DFT results

With DFT-r2SCAN, we obtain for Ba2Zn3Sb2O2 [I4/mmm] a states at the Fermi level per eV per atom of its element (Ba 5d) of 0.009, a states at the Fermi level per eV per atom of its element (Zn 3d) of 0.002, a states at the Fermi level per eV per atom of its element (Sb 5s) of 0.00, a states at the Fermi level per eV per atom of its element (Sb 5p) of 0.087 and a states at the Fermi level per eV per atom of its element (O 2p) of 0.002.

Calculations on KLi2Bi3Se6 (potassium lithium bismuth selenide) [C2/m] with r2SCAN+rVV10 yield a volume of 26 Å³/atom.

With r2SCAN + SOC, we obtain for TlCdCl2F [P21/m] a valence spin splitting of 0.00 meV, a valence spin splitting coefficient α of 0.00 eV Å, a conduction spin splitting of 0.00 meV and a conduction spin splitting coefficient α of 0.00 eV Å.

Calculations on NaAg2CeBr6 (sodium silver cerium bromide) [R3] with r2SCAN+U yield a volume of 30 Å³/atom.

Calculations on SrZnCo(PO4)2 [P-1] with r2SCAN+U yield a shear modulus of 42.9 GPa, a Young's modulus of 111 GPa, a Poisson ratio of 0.29, a density of 4.32 g/cm³, a hydrostatic bulk modulus of 86.1 GPa and a universal anisotropy index of 0.55.

With DFT-r2SCAN, we obtain for YMn2AlC (yttrium manganese aluminum carbide) [Cmcm] a mean Bader basin volume (Y) of 14.8 Å³, a mean Bader basin volume (Mn) of 16.8 Å³, a mean Bader basin volume (Al) of 12.9 Å³ and a mean Bader basin volume (C) of 15.4 Å³.

With DFT-HSE06, we obtain for Sc6SbS4 [Cmcm] a calculated band gap of 0.0 eV.

With DFT-r2SCAN, we obtain for La2IrPdAu [P4/nmm] a resistivity times mean free path along worst axis of 48.3 ×10⁻¹⁶ Ω m².

With r2SCAN + SOC, we obtain for C10H10OS [P-1] a valence spin splitting of 0.00 meV, a valence spin splitting coefficient α of 0.00 eV Å, a conduction spin splitting of 0.00 meV and a conduction spin splitting coefficient α of 0.00 eV Å.

With DFT-r2SCAN, we obtain for CaPtInGa intermetallic [C2/m] a quadrupole coupling size (In) of 145 MHz, a highest NQR line (In) of 23.1 MHz, a field gradient Vzz (Ga) of 6.22 ×10²¹ V/m², a field gradient's asymmetry (Ga) of 0.33, a quadrupole coupling size (Ga) of 25.7 MHz and a highest NQR line (Ga) of 13.1 MHz.

With DFT-r2SCAN, we obtain for Ni3FeSe4 (nickel iron selenide) [P-43m] a bulk over shear modulus of 2.27, a longitudinal sound speed of 3.47 km/s, a transverse sound speed of 1.83 km/s, a mean sound speed of 2.04 km/s, a Debye temperature of 226 K and a minimum lattice thermal conductivity of 0.55 W/(m K).

Calculations on SbI5Cl6 [P-1] with r2SCAN+rVV10 yield an electron mass (at 21° from the normal to the ac plane) of 0.98 m_e, an electron mass (at 22° from [1−11]) of 1.8 m_e and an electron mass (at 18° from c) of 3.4 m_e.

Calculations on TlNpSn2I8 (thallium neptunium tin iodide) [P2/m] with r2SCAN+U yield an electrons per atom (filled shells, Tl 6s) of 2.0, a band centre from the valence band top (filled shells, Tl 6s) of -4.24 eV, an electrons per atom (filled shells, Tl 6p) of 1.0, an electrons per atom (filled shells, Np 6d) of 1.8, an electrons per atom (filled shells, Np 5f) of 4.2 and a band centre from the valence band top (filled shells, Np 5f) of -0.94 eV.

With DFT-r2SCAN, we obtain for MgGaAlO4 (magnesium gallium aluminum oxide) [P4122] a volume of 10 Å³/atom.

Calculations on Ba6AuP (barium gold phosphide) [P-31c] with DFT-r2SCAN yield a site moments (Au) of -0.08 μB.

Calculations on Li4Zn(NH2)6 [C2221] with r2SCAN shifted to the HSE06 gap yield a refractive index at long wavelengths of 1.62, an electronic permittivity of 2.62, a refractive index at 589 nm of 1.64, a birefringence at long wavelengths of 0.043, a birefringence at 589 nm of 0.052 and a Abbe number of 40.

With DFT-r2SCAN, we obtain for CaLaNiCu [Amm2] an interband ε2 (0.5 eV) of 74, an interband ε2 (0.75 eV) of 46, an interband ε2 (1 eV) of 31, an interband ε2 (1.25 eV) of 23, an interband ε2 (1.5 eV) of 21 and an interband ε2 (2 eV) of 16.

Calculations on V7Ga3H2 [Cmmm] with DFT-r2SCAN yield a plasma frequency of 2.85 eV, a rms Fermi velocity of 2.74 ×10⁵ m/s, a resistivity times mean free path of 17.5 ×10⁻¹⁶ Ω m², a lowest plasma frequency of 2.36 eV, a highest plasma frequency of 3.21 eV and a resistivity times mean free path along best axis of 14.5 ×10⁻¹⁶ Ω m².

Calculations on HgCd(CO3)2 [C2/c] with r2SCAN shifted to the HSE06 gap yield a refractive index at 589 nm (at 25° from c) of 1.69, a refractive index at 589 nm (along b) of 1.90 and a refractive index at 589 nm (at 41° from a) of 1.97.

With DFT-r2SCAN, we obtain for Ba3MgRe2N6 (barium magnesium rhenium nitride) [P-3m1] a field gradient Vzz (Mg) of -0.48 ×10²¹ V/m², a field gradient's asymmetry (Mg) of 0.00, a quadrupole coupling size (Mg) of 2.31 MHz, a highest NQR line (Mg) of 0.692 MHz, a field gradient Vzz (Re) of 46.3 ×10²¹ V/m² and a field gradient's asymmetry (Re) of 0.00.

With DFT-r2SCAN, we obtain for Ca2AlF8 (calcium aluminum fluoride) [C2/m] an elastic constant (C46) of 14.4 GPa.

Calculations on CrPd6Au3 intermetallic [P21/m] with DFT-r2SCAN yield a mean Bader charge (Cr) of 0.99 e, a mean Bader charge (Pd) of -0.07 e and a mean Bader charge (Au) of -0.18 e.

Calculations on MoTeSe [P-3m1] with DFT-r2SCAN yield a r2SCAN gap without the coupling of 0.61 eV.

With r2SCAN+rVV10, we obtain for Ca4Al2(CO3)(OH)12·5H2O [P1] a calculated least direct gap of 5.20 eV.